Simulation summary

Crystal	Symmetry	Method	Magnetic moment per atom [μB/atom]
Li2AgIn2AlTe6	I-42d, #122	r2SCAN	0.00